1. rutile germanium oxide (P4₂/mnm), germanium-site molybdenum (Mo(Ge)), charge 0, spin 1, about D2h symmetry, nucleus: Ge with 6 O at 1.86 to 1.91 Å, 3.47 Å from the atom with the most spin, mean of 4 alike: r2SCAN on HSE06 geometries e²qQ/h of ⁷³Ge 17.6 MHz, Voronoi spin population of the atom 0.007 electrons